BN (space group F$\bar{4}$3m), rhodium substitutional on boron (RhB) | r2SCAN | distance between Rh and its nearest neighbor N in the -1 charge state: 1.91 angstrom | distance of the Rh atom from the lattice site, charge -1: 0.00 angstrom | distance between Rh and its nearest neighbor N in the -2 charge state: 1.91 angstrom | distance of the Rh atom from the lattice site, charge -2: 0.10 angstrom